Simulation summary

4H-SiC [P6$_3$mc], gold in an interstitial position (Au$_\text{i}$), total spin moment of 1 μB in the +2 charge state and 0 μB in the +1 charge state, with a metastable structure in the +1 charge state
functional: DD-r²SCAN
remark: from an extrapolated curve; such barriers missed their lab check, and real ones can be far lower
classical hole-capture energy barrier from the crossing of the configuration-coordinate curves, initial charge +1: 0.08 eV

baddeleyite-type HfO$_2$, nitrogen-for-oxygen substitution (N$_\text{O}$), at the O site with 4 Hf neighbors (average distance 2.20 Å), spin moment 1 μB in the 0 charge state and 0 μB in the -1 charge state, with the 0 charge state in a metastable structure
functional: HSE
remark: one charge is never the lowest (negative U); the host also self-traps holes; from an extrapolated curve; such barriers missed their lab check, and real ones can be far lower
classical hole-capture energy barrier from the crossing of the configuration-coordinate curves, initial charge -1: 0.04 eV

β-Si3N4 [P63/m], interstitial Si, net spin 1 μB at charge -3 and 0 μB at charge -4, in a metastable form at charge -4
functional: HISS
remark: an unsure charge correction; such barriers missed their lab check, and real ones can be far lower
classical e⁻ capture barrier (CCD curve crossing, q$_{initial}$ = -3): 0.03 eV
Marcus activation energy for electron capture by the defect in charge state -3: 0.03 eV

α-quartz SiO$_2$, sulfur-for-oxygen substitution (S$_\text{O}$), spin magnetic moments of 0 and 1 μB in charge states +2 and +1, respectively
functional: r²SCAN
remark: it has rearranged away from the named sites; the same atoms are lower as another defect; one vibration describes it poorly; one charge would lose its carrier to a band; such barriers missed their lab check, and real ones can be far lower
classical hole-capture energy barrier from the crossing of the configuration-coordinate curves, initial charge +1: 1.33 eV

Si, germanium–vacancy pair (V$_\text{Si}$–Ge$_\text{Si}$), spin magnetic moments of 1 and 0 μB in charge states +1 and 0, respectively
functional: HISS
remark: the spin is unsure; a lower electronic state was found; the carrier changes its orbital on the way; from an extrapolated curve; such barriers missed their lab check, and real ones can be far lower
classical e⁻ capture barrier (CCD curve crossing, q$_{initial}$ = +1): 0.04 eV
Marcus activation energy for electron capture by the defect in charge state +1: 0.03 eV
classical hole-capture energy barrier from the crossing of the configuration-coordinate curves, initial charge 0: 0.00 eV
E$_b$ (Marcus), hole capture, q = 0: 0.00 eV

monoclinic ZrO$_2$ [P2$_1$/c], zirconium monovacancy (V$_\text{Zr}$), spin magnetic moments of 1 and 0 μB in charge states -3 and -4, respectively
functional: HISS
remark: one charge is never the lowest (negative U); the host also self-traps holes; from an extrapolated curve; such barriers missed their lab check, and real ones can be far lower
classical hole-capture energy barrier from the crossing of the configuration-coordinate curves, initial charge -4: 0.11 eV